First-principles data

Within ωB97M-V//ωB97X-D3(BJ), gaseous CuF(vtms) (name: fluoro(vinyltrimethylsilane)copper) is found to have a Cu 3d character of the vertically ionized orbital of 67 %, a F 2p character of the vertically ionized orbital of 14 %, a Cu 4s character of the vertically ionized orbital of 11 %, a C 2p character of the vertically ionized orbital of 5 % and an RMS radius of the orbital vacated by vertical ionization of 1.2 Å.